DFT results

ωB97X-D3(BJ) gives gaseous Ru(C4H6)(CO)3 (name: (butadiene)tricarbonylruthenium) a zero-point vibrational energy of 3.143 eV.
ωB97X-D3(BJ) predicts that gaseous BBrI⁺ (singlet, cation of: bromoiodoboron) has a zero-point vibrational energy of 0.124 eV.
ωB97X-D3(BJ) predicts that gaseous SeMeCl⁻ (doublet, anion of: chloro(methyl)selenium) has a zero-point vibrational energy of 1.020 eV, a lowest harmonic vibrational frequency of 100 cm^-1 and a highest harmonic frequency ω_max of 3170 cm^-1.
ωB97X-D3(BJ) gives gaseous Ni(CO)2(SMe2) (name: dicarbonyl(dimethyl sulfide)nickel) a zero-point vibrational energy of 2.557 eV.
ωB97X-D3(BJ) predicts that gaseous Fe(O2CH)⁺ (quintet, cation of: (formato)iron) has a zero-point vibrational energy of 0.644 eV, a lowest harmonic vibrational frequency of 304 cm^-1 and a highest harmonic frequency ω_max of 3169 cm^-1.
ωB97X-D3(BJ) gives gaseous Ta(SiH3)F4⁺ (doublet, rearranged, cation of: tetrafluoro(silyl)tantalum) a zero-point vibrational energy of 0.949 eV.
ωB97X-D3(BJ) predicts that gaseous TiCl(OH)3 (name: chlorotrihydroxotitanium) has a zero-point vibrational energy of 1.092 eV, a lowest harmonic vibrational frequency of 152 cm^-1 and a highest harmonic frequency ω_max of 3936 cm^-1.
ωB97X-D3(BJ) predicts that gaseous Si(SiCl3)Cl (name: chloro(trichlorosilyl)silicon) has a zero-point vibrational energy of 0.221 eV, a lowest harmonic vibrational frequency of 14 cm^-1 and a highest harmonic frequency ω_max of 612 cm^-1.